Simulation summary

DFT (PBEsol) predicts that TiNi4 [I4/m] has a C33 of 275.1 GPa, a C44 of 114.8 GPa, a polycrystalline Poisson's ratio ν (Hill average) of 0.338, a longitudinal sound speed in the polycrystalline material of 6.149 km/s, a vt (polycrystal) of 3.046 km/s and a Debye temperature derived from elastic moduli of 455.2 K.